Calculated properties

Calculations on La5P4F (I4, No. 79) with r2SCAN+rVV10 yield a DOS at EF of 0.33 per eV per atom.